Calculated properties

Formula & Symmetry & Case & Theory & Result \\
\hline
ordered Ta₀.₂₅Nb₀.₇₅N & Amm2 & neutral niobium vacancy (V_Nb) (site 3 of 3), 24-atom cell & vdW-DF-cx & computed energy gap between occupied and unoccupied states 0.000 eV \\
NaO₄I & C2/c & calcium atom occupying a sodium lattice site (Ca_Na), 1 in 4 & DFT (PBEsol) & computed energy gap between occupied and unoccupied states 0.000 eV \\
wurtzite-derived beryllium silicon nitride & - & germanium atom occupying a beryllium lattice site (Ge_Be), 1 in 8 & GW (G0W0 from r²SCAN) & computed energy gap between occupied and unoccupied states 2.775 eV \\
ordered Sn₀.₂₅Ge₀.₇₅ & Pmm2 & neutral tin vacancy (V_Sn), 32-atom cell & DFT (PBEsol) & computed energy gap between occupied and unoccupied states 0.000 eV \\
H₈CdCuO₄Cl₄ & P-1 & fluorine atom occupying a chlorine lattice site (F_Cl) (2-fold site), 1 in 12 & DD-RSH-CAM & computed energy gap between occupied and unoccupied states 6.533 eV; net spin magnetic moment per cell 3 μB; maximum local spin moment 0.896 μB \\
β-aluminum titanate & Cmcm & tellurium atom occupying an aluminum lattice site (Te_Al), 1 in 12 & DD-r²SCANH & computed energy gap between occupied and unoccupied states 2.760 eV; net spin magnetic moment per cell 1 μB; maximum local spin moment 0.728 μB \\
In₃Se₂S & C2/m & phosphorus atom occupying a sulfur lattice site (P_S), 1 in 6 & DFT-LDA & computed energy gap between occupied and unoccupied states 0.000 eV \\
Ti₂VO₅ & C2/c & lead atom occupying a titanium lattice site (Pb_Ti), 1 in 8 & GAM & computed energy gap between occupied and unoccupied states 0.000 eV \\
ordered In₀.₅Ga₀.₅P₀.₅As₀.₅ & Pmm2 & sulfur atom occupying a phosphorus lattice site (S_P) (next to 2 Ga and 2 In), 1 in 8 & DFT (PBEsol) & computed energy gap between occupied and unoccupied states 0.000 eV \\
roquesite (copper indium sulfide) & - & platinum atom occupying a copper lattice site (Pt_Cu), 10% Pt & AM05 & computed energy gap between occupied and unoccupied states 0.000 eV \\
HfSn₄Se₁₀ & P-3m1 & - & DFT-LDA & computed energy gap between occupied and unoccupied states 0.183 eV; computed largest eigenvalue gap in the neighborhood of the Fermi level 0.338 eV \\
ordered In₀.₅Al₁.₅BP₃ & P1 & neutral phosphorus vacancy (V_P) (site 1 of 6), 24-atom cell & TASK & computed energy gap between occupied and unoccupied states 0.000 eV \\
SnPtS₂Se₂ & C2 & - & DFT (r2SCAN) & computed energy gap between occupied and unoccupied states 0.000 eV \\
ordered Cd₀.₅Zn₀.₅Se₀.₅Te₀.₅ & R3m & - & revTPSS & computed energy gap between occupied and unoccupied states 0.128 eV \\
ordered In₀.₅Al₀.₅As₀.₅Sb₀.₅ & Cm & neutral antimony vacancy (V_Sb) (site 4 of 4), 32-atom cell & hybrid DFT (HSE06) & computed energy gap between occupied and unoccupied states 0.000 eV \\
ordered PbSe₀.₅Te₀.₅ & Pmmn & neutral lead-on-tellurium antisite (Pb_Te), 32-atom cell & DFT (PBEsol) & computed energy gap between occupied and unoccupied states 0.000 eV \\